Simulation summary

compound  symmetry  case  theory  result
In3ClBr2  P-6m2  -  DFT (PBEsol)  incompressibility 18 GPa
ordered Ge1.5Si1.5N4  Cc  at p = 20 GPa  HSE06@PBE  calculated band-gap energy 5.79 eV